Computed values

Within r2SCAN meta-GGA, W4ScY (space group F-43m) is found to have a volume per atom of 19 Å3/atom.
Within r2SCAN+U, Ta8Cr3O24 (space group Pmm2) is found to have a spin contribution to the total magnetic moment with SOC of 3.00 μB per formula unit.